formula & symmetry & system & theory & remark & E$_{form}$ [eV atom⁻¹] \\
\hline
V$_{2}$SnPt$_{2}$Se$_{10}$ & Cm, no. 8 & 2D slab, number of layers: 1 & r2SCAN+D3(BJ) & - & -0.48 \\
Al$_{3}$Ga$_{3}$N$_{5}$P & P1, no. 1 & - & PBEsol+D3 & doubtful: it includes the strain energy of another functional's geometry & -0.98 \\
Ti$_{2}$Pt$_{3}$ & Cmcm, no. 63 & - & r2SCAN+SOC & doubtful: it includes the strain energy of another functional's geometry & -0.99 \\
Hf$_{3}$C & P6$_{3}$22, no. 182 & - & SevenNet-l3i5 (machine-learned potential) & - & -0.56 \\
MgY$_{3}$Ir$_{2}$ & P4/mmm, no. 123 & - & GGA-PBEsol & - & -0.56 \\
pyrite-type GeN$_{2}$ & - & - & N12 & - & 0.26 \\
ReTe$_{2}$ & Pa$\bar{3}$, no. 205 & - & r²SCAN & - & 0.20 \\
HfBiTe & R$\bar{3}$m, no. 166 & - & rev-vdW-DF2 & - & -0.40 \\